Computed values

RPBE//rev-vdW-DF2 predicts that the dissociation of adsorbed SiHCl into adsorbed SiH and Cl on W(110) (remark: not checked against measurements) has a reaction energy with each species adsorbed separately of -0.56 eV.
r²SCAN-D4//ωB97X-D3(BJ) gives the gas-phase dissociative ionization e⁻ + InH2(hmds) → InH(hmds) + H⁺ + 2 e⁻ (hmds: bis(trimethylsilyl)amido) (remark: not checked against measurements) a thermochemical threshold at 0 K of 16.42 eV.
r²SCAN+rVV10 predicts that a 5-layer stack of BN in Ab Ca Bc Cb Ba stacking (bottom-up stacking notation, uppercase anions) (remark: not checked against measurements) has a highest valence-band energy minus the top-side vacuum energy, at 0.93 of the way from the Γ point to the K point of -5.993 eV, a layer 1 contribution to the VBM (layers counted from the bottom) of 0.00 %, a layer 2 contribution to the VBM (layers counted from the bottom) of 4 %, a layer 3 contribution to the VBM (layers counted from the bottom) of 44 %, a layer 4 contribution to the VBM (layers counted from the bottom) of 46 % and a layer 5 contribution to the VBM (layers counted from the bottom) of 6 %.
r²SCAN gives Si substituting for Ni at the Σ5 (310)[001] symmetric tilt grain boundary in fluorite NiSi2 (substituting on the most compressed Ni site, one antisite atom per 0.92 nm²) (remark: not checked against measurements) a solute binding energy relative to a substitutional site in bulk NiSi2, negative if bound of -0.13 eV.
PBEsol predicts that cerium-doped Hf0.5Zr0.5O2 in the polar Pca2_1 phase, Ce on 6.25% of cation sites (-3% biaxial strain relative to the polar phase's (111) plane, lowest-energy orientation for this phase, one Hf15Zr15Ce2O64 SQS cell) (remark: not checked against measurements) has a shortest lattice parameter of the pseudocubic cell of 5.025 angstrom, an intermediate edge length of the pseudocubic cell of 5.045 angstrom and a largest pseudocubic lattice parameter of 5.185 angstrom.
HSE06 on r²SCAN+rVV10 geometries predicts that wurtzite AlN with In on 33.3% of the cation sites ((0001) film at +1% biaxial strain, one quasi-random Al32In16N48 cell, lowest unconstrained path found for polarization reversal in 48 formula units) has a theoretical band gap Eg (at the transition state) of 2.84 eV.
DLPNO-CCSD(T)/CBS//B3LYP-D4 plus ωB97M-V/SMD solvation predicts that the aqueous cleavage of the Si-F bond of Si(SiH3)3-F (a cluster model of silicon after a halogen's etch) by acid hydrolysis with H3O⁺ (no further explicit waters, etchant at 1 mol/L, direct path with no adduct) (remark: this method missed its lab check; with so few waters the separated reactants lie too high, so the etchant seems too reactive) has a Gibbs free energy barrier at 25 °C (largest rise from the reactants or any preceding minimum) of 194.3 kJ/mol and a log₁₀(k_TST/s⁻¹) per bond (25 °C, [etchant] = 1 M) of -21.2.
HSE06 on r²SCAN geometries gives an O atom (bonded to 2 In, 1 Ga and 1 Zn at 1.85 to 2.32 Å) in amorphous InGaZnO4 (defect-free, quenched sample 8) (remark: such values missed their lab check; a learned potential made the glass) a C_Q (e²qQ/h) of ¹⁷O of 2.86 MHz.
HSE06 on r²SCAN geometries gives a Ga atom (bonded to 4 O; 3.75 Å from the defect) at an O vacancy (charge +2; the missing O was bonded to 2 In, 1 Ga and 1 Zn; nearest metals Zn at 2.5 Å, In at 2.8 Å, Ga at 2.8 Å, In at 3.3 Å and In at 3.5 Å) in amorphous In-Ga-Zn oxide (In:Ga:Zn = 3:2:1) (remark: such values missed their lab check; a learned potential made the glass; includes a lasting rearrangement of the glass) a nuclear quadrupole coupling constant C_Q of ⁷¹Ga of -16.0 MHz.
r²SCAN+rVV10 predicts that the reaction Si-O + HF → Si-F + H-O of one molecule with one Si-O bond in low-density amorphous SiO2 (at one typical 1.62 Å bond of the attacked SiO4 unit, leaving O shared by 2 Si with a bond angle of 125°, molecule adjacent prior to reaction) (remark: the glass is a bond-switching model) has a Si–O distance (attacked atom to leaving atom) of 1.65 angstrom, an internuclear distance r between the attacked silicon and the fluorine of the attacking molecule of 3.09 angstrom, a r(F_mol···H_transferred) of 0.96 angstrom and a distance between the leaving O and the transferred H of 1.57 angstrom.
rev-vdW-DF2 predicts that an adatom of Bi on free-standing monolayer 2H-WS2 (remark: not checked against measurements) has a binding energy of the free neutral atom to the sheet (positive if bound) of 0.34 eV.
r²SCAN predicts that interstitial H in amorphous Ga-Zn oxide (Ga:Zn = 5:1) (charge +1, as a hydroxyl whose O is bonded to Ga at 1.85 Å, Zn at 2.12 Å, with the next O 1.83 Å from H) (remark: a learned potential made the glass; this method's wavenumbers just missed their lab check) has a harmonic ν(O-H) of 3379 cm^-1, a d_O-H of 0.982 angstrom and a QB(H) of 0.62 e.
r²SCAN-D4//ωB97X-D3(BJ) gives the gas-phase dissociation RuHF2 → RuF2 + H (remark: not checked against measurements) a bond strength (BDE, 0 K) of 2.48 eV.
r²SCAN+rVV10 predicts that a free-standing (100) film of 6 cation layers cut from monoclinic (P21/c) Hf0.5Zr0.5O2 (Hf and Zr in alternate planes, 1×2 cell, bare) (remark: not checked against measurements) has a mean d(M–O_2c) at the surface of 1.97 angstrom, an average q_Bader of surface O bound to 2 cations of -1.21 e, a mean d(M–O_4c) at the surface of 2.24 angstrom and an average q_Bader of surface O bound to 4 cations of -1.38 e.
LAK on r²SCAN geometries predicts that an O atom (neighbours Ga at 1.84 Å (which has 4 O), Ga at 1.90 Å (4 O), Ga at 2.01 Å (5 O); 3.74 Å from the defect) at interstitial H (charge -1; as H on metal; nearest metals Ga at 1.5 Å, Ga at 1.9 Å, Ga at 2.9 Å, Ga at 3.2 Å and Ga at 3.3 Å) in amorphous Ga2O3 (remark: such values missed their lab check; a learned potential made the glass; usually not the lowest form at this charge) has a C_Q (e²qQ/h) of ¹⁷O of 4.14 MHz and an asymmetry parameter η of the electric field gradient tensor of 0.58.
r²SCAN gives a Ga atom (bonded to 4 O; 3.53 Å from the defect) at an O vacancy holding one H (charge +1; as H on metal; the missing O was bonded to 2 Ga and 1 Zn; nearest metals Ga at 1.7 Å, Zn at 2.9 Å, Ga at 3.0 Å, Zn at 3.4 Å and Zn at 3.4 Å) in amorphous Ga-Zn oxide (Ga:Zn = 1:2) (remark: not checked against measurements; a learned potential made the glass; without the cell's charged background, about 0.2 eV higher per unit of positive charge; with the core hole its sign may differ) an initial-state ΔBE(Ga 1s) vs. the Ga mean in the defect-free film of -0.01 eV and a defect-induced initial-state shift in the Ga 1s binding energy of the same atom of -0.27 eV.
r²SCAN-D4//PBE0-D3(BJ) predicts that the gas-phase reaction InH3(py) → InH3 + pyridine (py: pyridine) (remark: this method missed its lab check) has a bond dissociation energy at 298 K (as an enthalpy) of 83.9 kJ/mol.
HSE06 gives a vacancy of Pt beside a vacancy of Se in free-standing monolayer 1T-PtSe2 (remark: such values missed their lab check) an E(0/+1) - E_VBM of 0.33 eV, an E_CBM - E(0/+1) of 1.65 eV, a Fermi-level position of the +1/0 charge-state transition, with the vacuum level as zero of -5.81 eV, an E(-1/0) - E_VBM of 1.54 eV, an E_CBM - E(-1/0) of 0.44 eV and a Fermi-level position of the 0/-1 charge-state transition, with the vacuum level as zero of -4.59 eV.
r²SCAN+rVV10 with HSE06 band edges predicts that the Cu_i defect in tellurantimony (Sb2Te3) (at the chemical-potential limit giving the lowest formation energy, Δμ(Cu) = 0 eV (elemental reference)) (remark: an unsure finite-size correction; a lower state may be missing; not checked against measurements) has an E_form at the VBM (q = +1) of 0.50 eV and a formation energy for EF in the middle of the band gap of 0.71 eV.
ωB97X-D3(BJ) gives the transition state of the gas-phase ligand exchange Al(CH3)2Cl + Si2H6 → AlH(CH3)Cl + CH3SiH2SiH3 (singlet path) a forming Si–C bond length of 2.26 angstrom and a Mayer's bond order for the nascent silicon-carbon bond of 0.53.
r²SCAN+rVV10 gives a single Mo adatom on Mo(110) with 25% of the surface-layer atoms replaced by Pd (remark: the added element's arrangement is assumed) an adatom–Mo bond length (shortest) at the lowest-barrier diffusion transition state of 2.20 angstrom, an elevation above the unadsorbed surface's outermost atom at the activated state of the easiest hop of 1.75 angstrom, a Bader charge at the saddle point of the lowest-barrier hop of 0.16 e and a magnitude of the Hirshfeld atomic spin population N↑ − N↓ of the adatom at the easiest hop's saddle point of 1.24 μ_B.
B2GP-PLYP-D3(BJ)//ωB97X-D3(BJ) predicts that gas-phase negative ion formation via e⁻ + MoHF5 → MoHF4 + F⁻ (remark: not checked against measurements) has a thermochemical threshold at 0 K of 0.04 eV.
HSE06 ΔSCF on r²SCAN geometries gives an O atom (of a hydroxyl; neighbours Zn at 1.98 Å (which has 3 O), In at 2.18 Å (5 O), Zn at 2.21 Å (5 O); H at 1.012 Å; 1.01 Å from the defect) at an O vacancy holding two H (charge +2; as one H on metal and a hydroxyl; the missing O was bonded to 1 In and 3 Zn; nearest metals Zn at 1.9 Å, Zn at 1.9 Å, In at 2.4 Å, Zn at 2.5 Å and Zn at 3.0 Å) in amorphous In-Zn-O with In:Zn = 1:3 (remark: a learned potential made the glass; without the cell's charged background, about 0.2 eV higher per unit of positive charge) an O 1s core-level shift (CLS) from the mean O binding energy in the pristine film of 1.34 eV.
LC-ωPBE-D3(BJ)/SMD//B3LYP-D4 gives the hydrolytic cleavage in water of the silicon–chlorine bond on a halogen-etched silicon surface modeled as a Si(SiH3)3–Cl cluster (associative mechanism, in pure water, 3 extra water molecules treated explicitly) (remark: this method missed its lab check; no saddle was found, so a constrained structure stands in for it) a ΔG of TS1 for Si-O bond formation at 25 °C with respect to the separate reactants of 25.4 kJ/mol.
ωB97M-V//ωB97X-D3(BJ) predicts that gaseous TaCl (name: tantalum monochloride) (remark: the singlet is spin-contaminated, so the true gap is probably about twice this; a ground state's spin is unsure) has an E(singlet) − E(triplet) of 0.33 eV.
HSE06 ΔSCF on r²SCAN geometries predicts that an O atom (neighbours Ga at 1.86 Å (which has 4 O), Ga at 1.93 Å (5 O), Ga at 1.99 Å (4 O); 2.18 Å from the defect) at an O vacancy holding one H (charge -1; as H on metal; the missing O was bonded to 3 Ga; nearest metals Ga at 1.9 Å, Ga at 1.9 Å, Ga at 2.3 Å, Zn at 3.2 Å and Ga at 3.3 Å) in amorphous Ga-Zn-O with Ga:Zn = 2:1 (remark: not checked against measurements; a learned potential made the glass; metals trap two of the electrons, and in HSE06 such forms are almost never as stable as charge +1; without the cell's charged background, about 0.2 eV higher per unit of positive charge) has an O 1s core-level shift (CLS) from the mean O binding energy in the pristine film of 0.64 eV.
HSE06 gives beta-Sr2GeN2 (crystal structure from r²SCAN, cell edges a, b, c in order of increasing length) (remark: its Fermi surface is small, so slight doping could change this greatly; this method found a gap on its coarse mesh, which may be false) an areal ballistic conductance for transport normal to the (111) plane of 0.0152 ×10¹⁵ S/m².
ωB97X-D3(BJ) predicts that an intermediate minimum on the potential energy surface for the gas-phase ligand exchange Al(CH3)2Cl + Al(C2H5)3 → Al(C2H5)(CH3)Cl + Al(C2H5)2(CH3) (singlet spin state, old bonds retained alongside the new) has an Al–C bond length (longer bond formed by the reaction) of 2.14 angstrom and a Mayer BO of the longer Al-C bond created by the reaction of 0.61.
scalar-relativistic r²SCAN predicts that a two-atom system of uncharged Ge and Lu in free space (lowest-lying state found, central collision (b = 0), energy in the centre-of-mass frame) (remark: not checked against measurements) has an internuclear separation at closest approach for E = 1000 eV of 0.660 angstrom and an internuclear separation at closest approach for E = 3000 eV of 0.4834 angstrom.
HSE06 on r²SCAN+rVV10 geometries gives a suspended 7-cation-layer-thick membrane cut parallel to the (100) plane of polar orthorhombic HfO2 (Pmn2_1) (indices defined for lattice constants 3.4, 5.1, 3.8 Å, nothing adsorbed) (remark: not checked against measurements; it may have no barrier to the lower form; only metastable; the k-mesh can miss a band edge) a mean ionization potential (IP) of the top and bottom surfaces of 6.24 eV, a mean electron affinity of the two faces of 1.71 eV and a theoretical band gap Eg (counting any surface states) of 4.52 eV.
PBEsol on HSE06 geometries gives Rh on Si's site in diamond cubic Si (space group Fd-3m) (charge 0, spin 1/2, about C3v symmetry, nucleus: Si with 4 Si at 2.35 to 2.36 Å, 3.79 Å from the atom with the most spin, mean of 3 alike) (remark: sensitive to the k-mesh) a N↑ − N↓ in the atom's Voronoi cell of 0.025 electrons.
rev-vdW-DF2 predicts that the dissociation of adsorbed CH3NC(CH3)NCH into adsorbed CH3NC(CH3)NC and H on Ru(10-15) has a d(C–H) at the transition state for the bond being cleaved of 1.48 angstrom, a modulus of the imaginary harmonic frequency of the transition structure on a rigid slab of 706 cm^-1, a Bader charge on the adsorbate in the transition state (net) of -0.75 e and a zero-point energy correction to the forward activation energy of -0.16 eV.